Simulation summary

compound	symmetry	case	method	remark	surface energy σ [J/m2]	expt.
CaMg3Cu20CdZn15	R3m	(0001) surface	r²SCAN	-	1.13	-
Ag2AuGe2Si3P6	Cm	(101) surface	r²SCAN	-	0.69	-
Pb$_{2}$La$_{5}$Ge$_{2}$	Cmce	(010) surface	r²SCAN	-	0.80	-
CdSb$_{2}$	P2$_{1}$/c	(210) surface	r²SCAN+rVV10	-	0.42	-
TiPtBa$_{2}$O$_{6}$	Fm-3m	(110) surface	r²SCAN+U	-	1.46	-
siliceous ferrierite (SiO$_{2}$)	Immm	(001) surface	r²SCAN	-	0.93	SiO2 (phase not stated): mean surface energy = 0.287 J/m²
ordered Sr$_{0.5}$Ca$_{0.5}$Ga$_{2}$	P6/mmm	(10-12) surface	r²SCAN	-	0.88	-
Mo$_{3}$MnZnO$_{8}$	P6$_{3}$mc	(10-12) surface	r²SCAN+U	may be polar	1.28	-
InGa3O6	Cm	(20-1) surface	r²SCAN	-	0.99	-
ordered AgIn$_{0.5}$Al$_{0.5}$O$_{2}$	P-3m1	(11-20) surface	r²SCAN	-	0.77	-
AcLaO$_{2}$Te	Cmcm	(131) surface	r²SCAN+rVV10	-	0.82	-
TeO$_{2}$	P4$_{1}$2$_{1}$2	(100) surface	r²SCAN	-	0.35	-